Computed values

When Ti3Pd2 [I4/mmm] is calculated with r²SCAN, the compression modulus is 151 GPa.

We ran r²SCAN on monoclinic ordered Hf0.5Zr0.5O2 [P21/c] and found that its theoretical density is 7.27 g/cm3, its energy relative to the most stable decomposition products is 52 meV/atom and its cohesive energy per atom is 7.62 eV atom⁻¹.

We ran r²SCAN on the (021) orthorhombic LiMgIn surface [Cmcm] and found that its work function is 3.1 eV.

When the (10-12) surface of Ti2SnN [P63/mmc] is calculated with r²SCAN, the surface energy γ is 1.4 J/m².

When orthorhombic Sc4TeS2 [Cmcm] is calculated with r2SCAN+rVV10, the net spin moment is 0.0 μ_B/atom.

When tetragonal Cu2InBSe4 [I-42m] is calculated with hybrid HSE06, at 300 K with vibrations, the vibrationally corrected HSE06 volume V at T = 300 K is 20.80 Å^3/atom.

When the (010) surface of K2NaAlP2 [Ibam] is calculated with r²SCAN, the ionization potential is 1.9 eV.

We ran r²SCAN on orthorhombic Zr3Cu2Tl2 [Cmmm] and found that its compression modulus is 108 GPa.

We ran r2SCAN+rVV10 on the (111) cubic Co3Ni13 surface [Im-3m] and found that its surface energy γ is 2.5 J/m².

When monoclinic SrMgCoN2 [C2/m] is calculated with r²SCAN (remark: without scattering by spins), the BTE-calculated LTC along the a axis at 300 K using r2SCAN is 6.96 W m⁻¹ K⁻¹, the phonon thermal conductivity along b at 300 K from r²SCAN Boltzmann transport calculations is 7.96 W m⁻¹ K⁻¹, the lattice contribution to the c-axis thermal conductivity at 300 K from Boltzmann transport theory at the r2SCAN level is 7.45 W m⁻¹ K⁻¹, the r2SCAN-BTE orientationally averaged lattice thermal conductivity at 300 K in the isotopically pure limit is 8.24 W m⁻¹ K⁻¹ and the lattice contribution to the thermal conductivity at 300 K, maximized over direction (Boltzmann equation, r2SCAN functional) is 10.00 W m⁻¹ K⁻¹.

In experiments on NiO (Fm-3m), the bulk modulus is 189 GPa. We ran r²SCAN on NiO [Fm-3m] and found that its compression modulus is 218 GPa.

When rhombohedral ZnSiF6 [R-3] is calculated with HSE, the wavenumber of the most intense infrared band (HSE06) is 705 cm⁻¹, the HSE06 integrated intensity of the strongest infrared band is 1395 km/mol per formula unit, the HSE06 total integrated infrared absorption intensity per unit volume is 30.62 km/mol per Å³, the HSE06-calculated ratio of the strongest infrared line's strength to the summed strength of all lines is 49 % and the maximum phonon frequency ω_max at Γ (HSE06, no NAC) is 717 cm⁻¹.

We ran HSE on Ba3Mo2O9 [R-3c] and found that its E_form is -2.6 eV atom⁻¹.

When trigonal Ba6Pd2Ag [P-31m] is calculated with r²SCAN, the minimum over directions of the r2SCAN phonon-limited resistivity ρ at 300 K is 43.94 μΩ-cm, the resistivity ratio of the least conductive to the most conductive direction at the r2SCAN level is 1.10, the phonon-limited resistivity at 77 K from the Ziman formula (r2SCAN) is 11.08 μΩ-cm, the phonon-limited temperature coefficient of resistivity α (r2SCAN, 300 K) is 0.337 % per K, the Drude mean free time of electrons at 300 K from the r2SCAN functional is 21.7 fs and the r2SCAN plasma frequency is 2.19 eV.

When monoclinic BaPdSn [P21/c] is calculated with r²SCAN, the theoretical density is 6.85 g/cm3, the energy relative to the most stable decomposition products is -46 meV/atom, the cohesive energy per atom is 3.95 eV atom⁻¹ and the DOS at EF is 0.23 per eV per atom.

When tetragonal Ba6Bi3O2 [I4/mmm] is calculated with r2SCAN+rVV10, the energy width ΔE of the transparent range above the lowest plasmon resonance is 0.83 eV, the spectral width of the hyperbolic region is 0.00 eV, the chroma is 4, the L* colour parameter is 58, the a* is -1 and the b* value is -4.